Calculated properties

Formula, Symmetry, Case, Functional, Remark, Result, expt.
Nb2MoRu, P4/mmm, on the lattice of Nb2MoCo, DFT-r2SCAN, -, density of states within about 0.2 eV of the Fermi level 0.418 states/eV per atom, -
Sc6RuTe2, P-62m, -2.25% axial strain in the [1-100] direction, DFT-r2SCAN, "doubtful: the cells may differ in a second way, such as a distortion that only some of them made, so their differences needn't come from the stated change", density of states within about 0.2 eV of the Fermi level 0.869 states/eV per atom, -
Ni3AuSn2, P6/mmm, -, DFT (LDA), doubtful, density of states within about 0.2 eV of the Fermi level 0.616 states/eV per atom, -
SnSHCl, R3m, -, LDA (VWN), -, density of states within about 0.2 eV of the Fermi level 0.283 states/eV per atom; mean Fermi velocity 2.209 10⁵ m/s, -
Nb2RhCu3Al2, P3m1, on the lattice of Hf2RhCu3Al2, r2SCAN+SOC, -, density of states within about 0.2 eV of the Fermi level 0.460 states/eV per atom, -
Y4HfRh5, P4/mmm, "ε = +1.5% along [001], all other strain components zero", HLE17, -, density of states within about 0.2 eV of the Fermi level 0.509 states/eV per atom, -
As4Te3, R-3m, "biaxial ε∥ = +0.8%, (0001) plane", DFT-HSE06, -, density of states within about 0.2 eV of the Fermi level 0.067 states/eV per atom, -
BaCoZnAl, R3m, "+4.5% biaxial strain in the (11-20) plane, other dimensions held", DFT-PBEsol, -, "density of states within about 0.2 eV of the Fermi level 0.831 states/eV per atom; mean Fermi velocity 3.086 10⁵ m/s; energy relative to the unstrained cell 32.47 meV/atom; mean in-plane stress, positive in tension 4.771 GPa", -
LaPd, Cmcm, -, DFT-PBEsol, -, density of states within about 0.2 eV of the Fermi level 0.743 states/eV per atom; mean Fermi velocity 4.774 10⁵ m/s, -
ZnHg2SSe2, P3m1, under 6 GPa pressure, DFT (LDA), -, density of states within about 0.2 eV of the Fermi level 0.393 states/eV per atom, -
chromium(II) sulfide, P6_3/mmc, "biaxial ε∥ = +1.2%, (0001) plane", DFT-HSE06, -, density of states within about 0.2 eV of the Fermi level 0.507 states/eV per atom; largest spin moment on one atom 3.076 μB, "unstrained CrS (C2/c): ordered moment 3.4 μB (for Cr, 77 K)"
ruthenium monosilicide, Fm-3m, -, DFT-HSE06, -, density of states within about 0.2 eV of the Fermi level 0.197 states/eV per atom, -